First-principles data

compound & system & theory & remark & Ga 2p core-level shift due to final-state screening, measured from the interior average of the GaN with the defect absent [eV] \\
\hline
(0001) GaN capped with Al2O3 & Ga atom (bonded to 4 N at 1.91 to 2.05 Å; 3.2 Å from the defect's centre; 4.3 Å into the GaN from the interface at the N face (000-1) of GaN) at a Ga vacancy (charge +3; 4.2 Å into the GaN from the interface at the N face (000-1) of GaN) in a stack & PBEsol ΔSCF on HSE06 geometries & atoms' shifts narrowly missed their lab check; one small model of the interface; the glass has partly ordered; atoms move off their sites & -0.06 \\